[optB88-vdW] B₆N₅As [R32]: calculated direct gap E_g,dir = 1.668 eV
[PET-MAD-S 1.6 (machine-learned potential)] Ta₄Ge₃C [P-43m] (remark: without LO-TO splitting): highest optical phonon frequency at Γ = 552 cm^-1
[PBEsol] Ti₂SnBa₃O₉ [Cmm2]: arithmetic mean of the Voigt and Reuss shear moduli = 93.82 GPa, Young's modulus (Voigt–Reuss–Hill average) = 230.8 GPa
[PBE+SOC] SnZrSe₃Te, sheet, in-plane ε_xx = ε_yy = -1.5% (remark: doubtful): work function = 5.24 eV